Simulation summary

Formula & Case & Method & Remark & Energy of the PtSe2 conduction band minimum minus that of the polar layer [eV] & PtSe2 CB edge vs. vacuum below the polar layer [eV] \\
\hline
single PtSe2 sheet on a polar monolayer In2Te3 substrate of the α-In2Se3 structure type & (2×2)/(√3×√3)R30° supercell, polar layer strained to match, polarization pointing away from PtSe2 on its octahedral side & HSE06 on r2SCAN+rVV10 geometries & not checked against measurements & 0.550 & -3.079 \\